First-principles data

Task: estimate the rev-vdW-DF2 result for W2VS4Se2 (P3m1) (spins ferromagnetic).
Answer: density of states within about 0.4 eV of the Fermi level 0.217 states/eV per atom, spin polarisation near the Fermi level 0.31 % and largest spin moment on one atom 0.731 μB

Task: estimate the BEEF-vdW result for HfTa2C (Cmcm).
Answer: density of states within about 0.4 eV of the Fermi level 0.484 states/eV per atom

Q: What does PBEsol+SOC give for monoclinic MnPd₄Pt (C2/m, monoclinic) (biaxial ε∥ = +3%, (001) plane)?
A: The density of states within about 0.4 eV of the Fermi level is 1.078 states/eV per atom, the largest spin moment on one atom is 3.860 μB and the largest orbital moment on one atom, in size is 0.032 μB.

Task: estimate the BEEF-vdW result for tetragonal Pt₅NiAs (P4/mmm, tetragonal).
Answer: density of states within about 0.4 eV of the Fermi level 1.070 states/eV per atom and largest spin moment on one atom 0.871 μB